Simulation summary

Within DFT-HSE06, Sc3AlGeO8 (Cm) (remark: doubtful: it includes the strain energy of another functional's geometry) is found to have a mixing energy relative to Al$_4$GeO$_8$ and Sc$_4$GeO$_8$ in the C2/m structure of 61.80 meV atom⁻¹.

Within AM05, Sc2Al2GeO8 (C2/m) (remark: doubtful: it includes the strain energy of another functional's geometry) is found to have a mixing energy relative to Al$_4$GeO$_8$ and Sc$_4$GeO$_8$ in the C2/m structure of 58.52 meV atom⁻¹.